MoOCl₄/a-Al₂O₃ with 7.2 surface OH groups per nm² (molecular adsorption, coverage 0.90 nm⁻²) was studied in r2SCAN+rVV10 (remark: not checked against measurements; one small patch, and a learned potential made the glass; the surface is metastable, as it has a lower form), where its adsorption energy (negative if bound) equals -1.60 eV.